DFT results

[ωB97X-D3(BJ)] gaseous RuF5⁺, triplet, cation of: ruthenium pentafluoride: Hirshfeld partial charge on ruthenium = 1.24 e, minimum Hirshfeld charge on a single F atom = -0.11 e, highest Hirshfeld charge on any F atom = -0.01 e, Hirshfeld atomic spin population of ruthenium = 1.27, lowest Hirshfeld spin population (Nα − Nβ) on one F atom = 0.04, highest fluorine atomic spin population (Hirshfeld) = 0.30
[ωB97X-D3(BJ)] gaseous RuH2(CO)3, name: tricarbonyldihydridoruthenium: Hirshfeld partial charge on ruthenium = 0.23 e, minimum Hirshfeld charge on a single H atom = -0.11 e, highest Hirshfeld charge on any H atom = -0.04 e, lowest sum of C and O Hirshfeld charges within one carbonyl ligand = -0.05 e, Hirshfeld charge of the most positive CO ligand = -0.01 e
[ωB97X-D3(BJ)] gaseous RuO3F, name: fluorotrioxoruthenium: Hirshfeld partial charge on ruthenium = 1.00 e, minimum Hirshfeld charge on a single O atom = -0.26 e, highest Hirshfeld charge on any O atom = -0.25 e, Hirshfeld partial charge on fluorine = -0.24 e, Hirshfeld atomic spin population of ruthenium = 0.43, lowest Hirshfeld spin population (Nα − Nβ) on one O atom = 0.01
[ωB97X-D3(BJ)] gaseous Ru(C6H6)(C4H6)⁻, doublet, anion of: (benzene)(butadiene)ruthenium (remark: the ion is at best metastable): Hirshfeld partial charge on ruthenium = 0.34 e, Hirshfeld charge on the benzene ligand = -0.67 e, Hirshfeld charge on the butadiene ligand = -0.67 e, Hirshfeld atomic spin population of ruthenium = 0.16, Hirshfeld spin population on the benzene ligand = 0.78, Hirshfeld spin population on the butadiene ligand = 0.07